DFT results

IrCo6Pt (Pmmm) | PBEsol | lattice constant a 2.588 Å | lattice constant b 5.197 Å | lattice constant c 6.902 Å
PdAg5 (Cmmm), gold substitutional on palladium, site fraction 1/6 | r2SCAN+rVV10 (remark: doubtful) | substitution energy 0.11 eV
Pt4Cu2Al9 (P-1), neutral antisite copper on the platinum sublattice (next to 8 Al, 1 Cu and 2 Pt), relative to the pure elements, supercell of 30 atoms | OFR2 (remark: doubtful: it includes the strain energy of another functional's geometry) | formation energy 2.06 eV
CsHg2TlTe4 (I222) | LAK | onset of strong absorption (10 per μm) 1.659 eV | reflectance at 589 nm 30.27 % | refractive index at 589 nm 3.111 | extinction coefficient at 589 nm 0.972 | refractive index at 193 nm 1.320 | extinction coefficient at 193 nm 1.523
Zr4N5, (100) surface slab, ca. 11 Å thick, outermost nitrogen exchanged for oxygen | PBEsol | mean distance to the nearest neighbour 2.091 Å | height between the outermost atoms 10.07 Å | distance from a replaced site to the nearest atom of the rest of the film 2.229 Å
InSbSe2 (R-3m), (10-10) surface, 12.0 Å film | HSE06 | ionization potential 4.62 eV
4Hb-TaS2 (P63/mmc), Sb substituting for Ta (site 1 of 2), 1 in 12 | r2SCAN+D3(BJ) | lattice constant a 3.392 Å | lattice constant c 23.53 Å | mean distance from the doped site to its 6 nearest neighbours 2.569 Å | change in volume per atom 2.099 %
Ag2Cu3 (P4/nmm), (001) surface plane, thickness t = 16.4 Å | PBEsol | work function 4.41 eV
Pt3Pd3Ge2Si (P-6) | SevenNet-l3i5 (machine-learned potential) | shear modulus (Hill average) 22.50 GPa | Young's modulus (Hill average) 64.62 GPa | elastic constant C11 207.3 GPa | elastic constant C12 161.8 GPa | elastic constant C13 150.6 GPa | elastic constant C33 183.2 GPa
Sr6PdZn (P-31c) | HSE06 | density of states within about 0.4 eV of the Fermi level 0.770 states/eV per atom
Ti6N2O (P-31m), neutral interstitial titanium, 27-atom supercell | r2SCAN | largest shift of a host atom 1.994 Å
Y7Pd2Se2 (Imm2) | optB88-vdW (remark: doubtful: it includes the strain energy of another functional's geometry) | formation energy -1.05 eV/atom